Crystal & Case & Method & Remark & Lower bound on log10 of the oxidized W:SiOCH uptake-rate ratio at 150 °C & Upper bound on log10(r$_{ox}$-W/r_SiOCH) at 150 °C \\
\hline
amorphous WO3 with 4.1 OH per nm² (a model of tungsten's native oxide) versus methylated amorphous SiO2 (a model of SiOCH), with 2.8 Si-CH3 and 1.4 OH per nm² & initial uptake of bis(ethylcyclopentadienyl)ruthenium after the inhibitor (dimethylamino)trimethylsilane (100 Pa; a layer with a one-molecule gap in each cell wherever it stays, which leaves SiOCH with none), precursor at 10 Pa & transition-state theory on HSE06-D3(BJ)//r2SCAN+rVV10 (no better than guessing on published processes) & r2SCAN+rVV10 missed its lab check on sticking probabilities; first steps on ideal surfaces, not a film's selectivity; one patch of a glass that a learned potential made; the limits are for a further step that takes 1 s or no time; the slab may have a lower form; this approach missed its lab check on selectivity; uptake on SiOCH may be too high; uptake on oxidised W may be too low & -13.2 & -9.9 \\